Computed values

Calculations on HfNb2Ni6Ga3 (space group Immm) with r2SCAN (remark: doubtful: the cell and its end members may not have kept one structure) yield an alloy formation enthalpy from the Fm-3m parent compounds NbNi2Ga and HfNi2Ga of -5.459 meV per atom.